First-principles data

Se-substitutional As in freestanding ML 1T-SnSe$_2$ by HSE06 (remark: a lower bound, as the guest's own compounds aren't counted; not checked against measurements) → neutral defect formation energy under Sn-rich conditions, with μ_As referenced to solid As 1.34 eV, neutral defect formation energy under Se-rich conditions, with μ_As referenced to solid As 1.94 eV
As substitutional at the W site of freestanding single-layer 2H-WS$_2$ by HSE06 (remark: a lower bound, as the guest's own compounds aren't counted; not checked against measurements) → neutral defect formation energy under W-rich conditions, with μ_As referenced to solid As 6.00 eV, neutral defect formation energy under S-rich conditions, with μ_As referenced to solid As 3.26 eV
O_Se + O_Se (top–bottom nearest neighbors) in MoSe$_2$ (2H, free-standing monolayer) by rev-vdW-DF2 (remark: a lower bound, as the guest's own compounds aren't counted; not checked against measurements) → neutral-state formation energy, Mo-rich, relative to O$_2$ gas for O -5.29 eV, neutral-state formation energy, Se-rich, relative to O$_2$ gas for O -3.45 eV
a vacancy of In beside an adatom of H in free-standing monolayer InSe by HSE06 (remark: not checked against measurements) → E^f[D^0] with H$_2$ gas and solid In as reservoirs 2.08 eV
W on Mo's site in free-standing monolayer MoS2 (2H) under 2% biaxial compression by HSE06 (remark: a lower bound, as the guest's own compounds aren't counted; not checked against measurements) → ΔE$_f$, neutral charge state, Mo-rich, W supplied by bcc W 0.18 eV, ΔE$_f$, neutral charge state, S-rich, W supplied by bcc W -2.70 eV
Ta on W's site in free-standing monolayer WSe2 (2H) under 2% biaxial compression by r2SCAN+rVV10 (remark: depends on the cell's size; a lower bound, as the guest's own compounds aren't counted; not checked against measurements) → ΔE$_f$, neutral charge state, W-rich, Ta supplied by bcc Ta -0.62 eV, ΔE$_f$, neutral charge state, Se-rich, Ta supplied by bcc Ta -2.20 eV